Computed values

Within r2SCAN, La4Co3In16 (space group P4/mmm) is found to have an avg. Bader charge (La) of 1.26 e, an avg. Bader charge (Co) of -0.44 e and an avg. Bader charge (In) of -0.23 e.
Y8GeTe3S3 (space group R-3m) was studied in r²SCAN+rVV10, where its avg. Bader charge (Y) equals 1.54 e, its avg. Bader charge (Ge) equals -2.15 e, its avg. Bader charge (Te) equals -1.53 e and its avg. Bader charge (S) equals -1.85 e.